Simulation summary

compound  space group  theory  bulk modulus [GPa]
NbMoN2  P-6m2  optB88-vdW  324
Ta6W  R-3  EAM (force field)  207
AgAuS2  C2/m  rev-vdW-DF2  40
Mg2YSbO6  R3  SevenNet-0 (machine-learned potential)  142
Zr3In2Ga  P4/mmm  DFT-PBEsol  108
PtNi7  P-6m2  DFT (LDA)  256
La3Rh2NiSn3  P-62m  DFT (r2SCAN)  96
Co3Ni5Al4  P3m1  SevenNet-l3i5 (machine-learned potential)  183